CH₃NH* → CH₂NH* + H* on Ru(101̄5) was studied in optB88-vdW//rev-vdW-DF2 (remark: not checked against measurements), where its reaction energy E_rxn, non-interacting separate adsorbates equals -0.10 eV.

Within rev-vdW-DF2, the surface reaction Al(CH₃)₃* + NiCl₂* ⟶ Al(CH₃)₃Cl* + NiCl* on the Al/Ni-terminated NiAl(110) slab (remark: this method puts whole depositions too far uphill) is found to have a reaction energy E_rxn, non-interacting separate adsorbates of 0.38 eV.

The reaction CF3COOH → O2CCF3* + H* on clean (111) surface of copper (in-plane cell area 0.88 nm²) was studied in rev-vdW-DF2//r²SCAN+rVV10 (remark: not checked against measurements), where its energy change of reaction from isolated reactants to adsorbed products equals -0.82 eV.

Within optB88-vdW//rev-vdW-DF2, the reaction BH3* → BH2* + H* on Mo(110) precovered with 5.3 Cl per nm² (1.12 nm² cell) (remark: not checked against measurements; the layer rearranges into a higher form than its reference, and a lower one may exist) is found to have a reaction energy E_rxn, non-interacting separate adsorbates of -0.26 eV.

Within optB88-vdW//r²SCAN+rVV10, the reaction HfCp(NMe2)3 → C11H22HfN3* + H* (by C-H scission; HfCp(NMe2)3 = (cyclopentadienyl)tris(dimethylamido)hafnium) at a full inhibitor layer of ethanol (bound by EtOH → C2H5O* + ½ H2; 6.7 per nm²), less one molecule per cell, on bare W(110) (1.48 nm² cell) (remark: not checked against measurements; a product has no bond to the surface, and might desorb; the inhibitors move aside, over an unknown barrier; the reference layer relaxed to a lower form) is found to have an energy change of reaction from isolated reactants to adsorbed products of 0.39 eV.

Within r²SCAN+rVV10//rev-vdW-DF2, the reaction CH3C(CH2)CH3* → CH3C(CH)CH3* + H* on Si-terminated TaSi2(10-12) (remark: not checked against measurements) is found to have a reaction energy E_rxn, non-interacting separate adsorbates of -0.19 eV.

Within optB88-vdW//rev-vdW-DF2, the reaction ZrI4* → ZrI3* + I* on Si-terminated ZrSi2(021) (axes c < a < b) (remark: this method puts whole depositions too far uphill) is found to have a reaction energy E_rxn, non-interacting separate adsorbates of -0.80 eV.

the surface reaction TiF₄* + H* → TiF₃* + HF* on the Al-terminated Al₃Ti(110) surface was studied in rev-vdW-DF2 (remark: this method puts whole depositions too far uphill), where its reaction energy E_rxn, non-interacting separate adsorbates equals 2.24 eV.